Simulation summary

the reaction of Mo(CH$_2$CHCH$_2$)$_4$ gas with 2 CH$_3$OH gas to form solid molybdenum, 4 CH$_3$CHCH$_2$(g) and 2 HCHO(g) was studied in r2SCAN+rVV10//rev-vdW-DF2 (remark: this method missed its lab check, putting depositions too far uphill), where its electronic reaction energy ΔE$_r$ equals 0.49 eV, its free energy change of the reaction at 200 °C, 1 bar of each gas equals -2.68 eV, its free energy change of the reaction at 300 °C, 1 bar of each gas equals -3.28 eV and its free energy change of the reaction at 400 °C, 1 bar of each gas equals -3.86 eV.
Within rev-vdW-DF2, the reaction Ru(dmpd)2(g) + 7 N2H4(g) → Ru(s) + 14 HCN(g) + 18 H2(g) (dmpd: 2,4-dimethylpentadienyl) (remark: this method missed its lab check, putting depositions too far uphill) is found to have an electronic reaction energy ΔE$_r$ of 17.64 eV, a free energy change of the reaction at 200 °C, 1 bar of each gas of -3.25 eV, a free energy change of the reaction at 300 °C, 1 bar of each gas of -6.60 eV and a free energy change of the reaction at 400 °C, 1 bar of each gas of -10.00 eV.
the reaction 4 Al(CH3)3(g) + RhCl3(g) → RhAl(s) + 3 Al(CH3)2Cl(g) + 6 CH3(g) was studied in RPBE//rev-vdW-DF2 (remark: this method missed its lab check, putting depositions too far uphill), where its electronic reaction energy ΔE$_r$ equals 2.21 eV, its free energy change of the reaction at 200 °C, 1 bar of each gas equals -0.65 eV, its free energy change of the reaction at 300 °C, 1 bar of each gas equals -1.15 eV and its free energy change of the reaction at 400 °C, 1 bar of each gas equals -1.64 eV.
Within rev-vdW-DF2, the reaction Nb(N(CH3)2)5(g) + 15/2 SiH2I2(g) → NbSi2(s) + 2 SiI4(g) + 7/2 SiI2(g) + 5 HCN(g) + 10 H2(g) + 5 CH4(g) (remark: this method missed its lab check, putting depositions too far uphill) is found to have an electronic reaction energy ΔE$_r$ of 9.43 eV, a free energy change of the reaction at 200 °C, 1 bar of each gas of -3.08 eV, a free energy change of the reaction at 300 °C, 1 bar of each gas of -5.34 eV and a free energy change of the reaction at 400 °C, 1 bar of each gas of -7.61 eV.
Within rev-vdW-DF2, the reaction Rh(acac)3(g) + 69/2 H2O2(g) → Rh(s) + 15 CO2(g) + 45 H2O(g) (acac: acetylacetonate) (remark: this method missed its lab check, putting depositions too far uphill) is found to have an electronic reaction energy ΔE$_r$ of -105.66 eV, a free energy change of the reaction at 200 °C, 1 bar of each gas of -122.60 eV, a free energy change of the reaction at 300 °C, 1 bar of each gas of -125.92 eV and a free energy change of the reaction at 400 °C, 1 bar of each gas of -129.17 eV.
Within RPBE//rev-vdW-DF2, the overall reaction Ni(CH$_2$CHCH$_2$)$_2$(g) + 2 SiH$_2$I$_2$(g) = NiSi$_2$(s) + 3 C$_2$H$_2$(g) + 4 H$_2$(g) + 2 I2(g) (remark: this method missed its lab check, putting depositions too far uphill) is found to have an electronic reaction energy ΔE$_r$ of 7.49 eV, a free energy change of the reaction at 200 °C, 1 bar of each gas of 3.16 eV, a free energy change of the reaction at 300 °C, 1 bar of each gas of 2.40 eV and a free energy change of the reaction at 400 °C, 1 bar of each gas of 1.63 eV.
the reaction PtCl2(CO)2(g) + 2/3 Si3H8(g) → PtSi(s) + SiCl2(g) + 2 CO(g) + 8/3 H2(g) was studied in RPBE//rev-vdW-DF2 (remark: this method missed its lab check, putting depositions too far uphill), where its electronic reaction energy ΔE$_r$ equals -0.27 eV, its free energy change of the reaction at 200 °C, 1 bar of each gas equals -2.85 eV, its free energy change of the reaction at 300 °C, 1 bar of each gas equals -3.33 eV and its free energy change of the reaction at 400 °C, 1 bar of each gas equals -3.81 eV.
the reaction Ir(CH2CHCHCH2)Cp(g) + 121/12 O2(g) → Ir(s) + 9 CO2(g) + 10/3 H2(g) + 13/6 H2O(g) was studied in optB88-vdW//rev-vdW-DF2 (remark: this method missed its lab check, putting depositions too far uphill), where its electronic reaction energy ΔE$_r$ equals -42.65 eV, its free energy change of the reaction at 200 °C, 1 bar of each gas equals -44.68 eV, its free energy change of the reaction at 300 °C, 1 bar of each gas equals -45.05 eV and its free energy change of the reaction at 400 °C, 1 bar of each gas equals -45.43 eV.
Within rev-vdW-DF2, the net ALD reaction TaI$_5$(g) + 13/2 SiH$_3$Cl(g) → TaSi$_2$(s) + 13/2 H$_2$(g) + 13/4 SiH$_2$Cl$_2$(g) + 5/4 SiI$_4$(g) (remark: this method missed its lab check, putting depositions too far uphill) is found to have an electronic reaction energy ΔE$_r$ of -2.01 eV, a free energy change of the reaction at 200 °C, 1 bar of each gas of -3.72 eV, a free energy change of the reaction at 300 °C, 1 bar of each gas of -4.04 eV and a free energy change of the reaction at 400 °C, 1 bar of each gas of -4.36 eV.
the reaction Ir(C2H4)2Cp(g) + 4 AlH(CH3)2(g) → IrAl(s) + AlCp(g) + 2 Al(CH3)3(g) + 2 C2H4(g) + H2(g) + 2 CH4(g) was studied in optB88-vdW//rev-vdW-DF2 (remark: this method missed its lab check, putting depositions too far uphill), where its electronic reaction energy ΔE$_r$ equals -4.23 eV, its free energy change of the reaction at 200 °C, 1 bar of each gas equals -5.57 eV, its free energy change of the reaction at 300 °C, 1 bar of each gas equals -5.87 eV and its free energy change of the reaction at 400 °C, 1 bar of each gas equals -6.16 eV.
the reaction Sc(N(CH3)2)3(g) + 3 Al(CH3)3(g) → Al3Sc(s) + 3 CH3NCH2(g) + 3 C2H6(g) + 3 CH4(g) was studied in rev-vdW-DF2 (remark: this method missed its lab check, putting depositions too far uphill), where its electronic reaction energy ΔE$_r$ equals -1.26 eV, its free energy change of the reaction at 200 °C, 1 bar of each gas equals -3.42 eV, its free energy change of the reaction at 300 °C, 1 bar of each gas equals -3.87 eV and its free energy change of the reaction at 400 °C, 1 bar of each gas equals -4.31 eV.
Within RPBE//rev-vdW-DF2, the reaction Ti(N(CH3)2)2Cl2(g) + 4 Al(CH3)2Cl(g) + 3/2 H2(g) → TiAl(s) + 3 Al(CH3)Cl2(g) + 2 CH3NCH2(g) + 5 CH4(g) (remark: this method missed its lab check, putting depositions too far uphill) is found to have an electronic reaction energy ΔE$_r$ of -0.47 eV, a free energy change of the reaction at 200 °C, 1 bar of each gas of -2.13 eV, a free energy change of the reaction at 300 °C, 1 bar of each gas of -2.48 eV and a free energy change of the reaction at 400 °C, 1 bar of each gas of -2.82 eV.
the reaction Ru(Me-amd)2(CO)2(g) + 6 Al(CH3)3(g) → RuAl6(s) + 2 CH3CHNCH3(g) + CH2NH(g) + HCN(g) + 2 CO(g) + 18 CH3(g) (Me-amd: N,N'-dimethylacetamidinate) was studied in RPBE//rev-vdW-DF2 (remark: this method missed its lab check, putting depositions too far uphill), where its electronic reaction energy ΔE$_r$ equals 31.30 eV, its free energy change of the reaction at 200 °C, 1 bar of each gas equals 18.34 eV, its free energy change of the reaction at 300 °C, 1 bar of each gas equals 16.04 eV and its free energy change of the reaction at 400 °C, 1 bar of each gas equals 13.77 eV.
the reaction 3 Ir(EtCp)(cod)(g) + 5/2 Si2H6(g) → Ir3Si5(s) + 3 cyclo[C(CHCH3)CHCHCHCH](g) + 3 CHCCCH(g) + 6 C2H2(g) + 18 H2(g) (cod: 1,5-cyclooctadiene) was studied in r2SCAN+rVV10//rev-vdW-DF2 (remark: this method missed its lab check, putting depositions too far uphill), where its electronic reaction energy ΔE$_r$ equals 28.38 eV, its free energy change of the reaction at 200 °C, 1 bar of each gas equals 7.72 eV, its free energy change of the reaction at 300 °C, 1 bar of each gas equals 4.14 eV and its free energy change of the reaction at 400 °C, 1 bar of each gas equals 0.52 eV.
the reaction 2 NiAl(s) + AlH(CH3)2(g) → Ni2Al3(s) + 1/4 C(s) + 7/4 CH4(g) was studied in optB88-vdW//rev-vdW-DF2 (remark: this method missed its lab check, putting depositions too far uphill), where its electronic reaction energy ΔE$_r$ equals -1.98 eV, its free energy change of the reaction at 200 °C, 1 bar of each gas equals -1.91 eV, its free energy change of the reaction at 300 °C, 1 bar of each gas equals -1.92 eV and its free energy change of the reaction at 400 °C, 1 bar of each gas equals -1.93 eV.
Within rev-vdW-DF2, the reaction NiCp2(g) + 2 SiH3Cl(g) → NiSi(s) + 2 CpH(g) + SiCl2(g) + 2 H2(g) (remark: this method missed its lab check, putting depositions too far uphill) is found to have an electronic reaction energy ΔE$_r$ of -0.81 eV, a free energy change of the reaction at 200 °C, 1 bar of each gas of -2.01 eV, a free energy change of the reaction at 300 °C, 1 bar of each gas of -2.26 eV and a free energy change of the reaction at 400 °C, 1 bar of each gas of -2.50 eV.
Within rev-vdW-DF2, the reaction 7/2 NiSi(s) + SiH3N(CH3)2(g) → 7/4 Ni2Si(s) + 1/4 Si3N4(s) + 2 SiC(s) + 9/2 H2(g) (remark: not checked against measurements) is found to have an electronic reaction energy ΔE$_r$ of -1.51 eV, a free energy change of the reaction at 200 °C, 1 bar of each gas of -3.78 eV, a free energy change of the reaction at 300 °C, 1 bar of each gas of -4.11 eV and a free energy change of the reaction at 400 °C, 1 bar of each gas of -4.44 eV.
the reaction Ru(acac)3(g) + 2 SiH3Cl(g) → RuSi(s) + 3 CH3CHO(g) + 2 CH3CCH(g) + SiCl2(g) + 3 CO(g) + 7/2 H2(g) (acac: acetylacetonate) was studied in rev-vdW-DF2 (remark: this method missed its lab check, putting depositions too far uphill), where its electronic reaction energy ΔE$_r$ equals 8.43 eV, its free energy change of the reaction at 200 °C, 1 bar of each gas equals 0.42 eV, its free energy change of the reaction at 300 °C, 1 bar of each gas equals -1.06 eV and its free energy change of the reaction at 400 °C, 1 bar of each gas equals -2.53 eV.
Within rev-vdW-DF2, the reaction Ni(Me-amd)2(g) + 2 AlH(CH3)2(g) → Ni(s) + 2 Al(Me-amd)(CH3)2(g) + H2(g) (Me-amd: N,N'-dimethylacetamidinate) (remark: this method missed its lab check, putting depositions too far uphill) is found to have an electronic reaction energy ΔE$_r$ of -4.84 eV, a free energy change of the reaction at 200 °C, 1 bar of each gas of -4.53 eV, a free energy change of the reaction at 300 °C, 1 bar of each gas of -4.49 eV and a free energy change of the reaction at 400 °C, 1 bar of each gas of -4.45 eV.
the reaction MoO2Br2(g) + 5/3 Si3H8(g) → MoSi2(s) + SiBr2(g) + 2 SiO(g) + 20/3 H2(g) was studied in r2SCAN+rVV10//rev-vdW-DF2 (remark: this method missed its lab check, putting depositions too far uphill), where its electronic reaction energy ΔE$_r$ equals 1.88 eV, its free energy change of the reaction at 200 °C, 1 bar of each gas equals -2.21 eV, its free energy change of the reaction at 300 °C, 1 bar of each gas equals -2.98 eV and its free energy change of the reaction at 400 °C, 1 bar of each gas equals -3.75 eV.
the reaction Ni(iPr-dad)2(g) + 3 AlH3(N(CH3)3)(g) → NiAl3(s) + 4 CH3CH(CH3)NCH2(g) + 3 N(CH3)3(g) + 5/2 H2(g) (iPr-dad: 1,4-diisopropyl-1,4-diazabutadiene) was studied in RPBE//rev-vdW-DF2 (remark: this method missed its lab check, putting depositions too far uphill), where its electronic reaction energy ΔE$_r$ equals -2.73 eV, its free energy change of the reaction at 200 °C, 1 bar of each gas equals -6.77 eV, its free energy change of the reaction at 300 °C, 1 bar of each gas equals -7.60 eV and its free energy change of the reaction at 400 °C, 1 bar of each gas equals -8.42 eV.
the reaction Ni(PF3)4(g) + Al(C2H5)3(g) → NiAl(s) + 4 PF3(g) + 3 C2H4(g) + 3/2 H2(g) was studied in RPBE//rev-vdW-DF2 (remark: this method missed its lab check, putting depositions too far uphill), where its electronic reaction energy ΔE$_r$ equals 2.50 eV, its free energy change of the reaction at 200 °C, 1 bar of each gas equals -2.55 eV, its free energy change of the reaction at 300 °C, 1 bar of each gas equals -3.45 eV and its free energy change of the reaction at 400 °C, 1 bar of each gas equals -4.35 eV.
Within RPBE//rev-vdW-DF2, the reaction RuSi(s) + RuCl4(g) → 2 Ru(s) + SiCl4(g) (remark: this method missed its lab check, putting depositions too far uphill) is found to have an electronic reaction energy ΔE$_r$ of -3.27 eV, a free energy change of the reaction at 200 °C, 1 bar of each gas of -3.08 eV, a free energy change of the reaction at 300 °C, 1 bar of each gas of -3.05 eV and a free energy change of the reaction at 400 °C, 1 bar of each gas of -3.01 eV.
the reaction 21/13 Al3Ta(s) + Al(C2H5)3(g) → 19/13 Al4C3(s) + 21/13 TaC(s) + 15/2 H2(g) was studied in RPBE//rev-vdW-DF2 (remark: this method missed its lab check, putting depositions too far uphill), where its electronic reaction energy ΔE$_r$ equals 2.08 eV, its free energy change of the reaction at 200 °C, 1 bar of each gas equals -2.62 eV, its free energy change of the reaction at 300 °C, 1 bar of each gas equals -3.27 eV and its free energy change of the reaction at 400 °C, 1 bar of each gas equals -3.93 eV.